DFT results

| crystal | symmetry | case | functional | result | experiment |
|---|---|---|---|---|---|
| Mn3Al5 | I4/mmm | - | r²SCAN | net spin moment 0.35 Bohr magnetons per atom | - |
| K3As | P63/mmc | - | r2SCAN+rVV10 | net spin moment 0.00 Bohr magnetons per atom | - |
| YIrSi | Pnma | - | r2SCAN+DMFT at 600 K with a fixed double counting, paramagnetic | energy gap from paramagnetic DMFT 0.0 eV; DMFT mass enhancement 1.03; DMFT instantaneous local magnetic moment 1.268 μB; DMFT persistent local moment 0.03 μB | band gap = 0 eV (a metal, no gap) |
| Li5AlCl8 | Cmmm | - | HSE | calculated lowest direct bandgap 6.84 eV | - |
| Sr2CuF6 | Cmce | - | r2SCAN+U | density 4.88 g/cc; ΔE vs. competing phases 36 meV/atom | Sr2CuF6 (P-4b2): density = 4.36 g/cm³ (X-ray density, X-ray powder diffraction) |
| LiAgF3 | Cmmm | (021) surface | r²SCAN | surface energy σ 0.36 J m-2 | - |
| YNi5Ga7 | Imm2 | - | r²SCAN | average volume per atom 13.8 Å³/atom | - |
| Zr5Pb3 | P6_3/mcm | (11-22) face | r²SCAN | WF 3.79 eV | - |
| CdAlAsSe | Pmn2_1 | light: lamp, lifetime: 1, gap: HSE06, bands: semilocal | HSE06, with r2SCAN's spin-orbit correction | calculated absorber band gap in the cell 1.90 eV | - |
| V8Ga | R-3 | - | r²SCAN | net spin moment 0.20 Bohr magnetons per atom | - |
| BiV5O10 | P1 | - | r2SCAN+U | net spin moment 0.44 Bohr magnetons per atom | - |
| Na2Mn3O7 | P-1 | - | r²SCAN | density 3.98 g/cc; ΔE vs. competing phases -63 meV/atom; cohesive energy per atom 4.71 eV atom⁻¹ | - |